DFT results

monoclinic HgAl₂Ga₂Sb₄Te (space group Pm, #6) by PBEsol -> energy of mixing from HgGa4Sb4Te and HgAl4Sb4Te in the R3m structure 3.475 meV/atom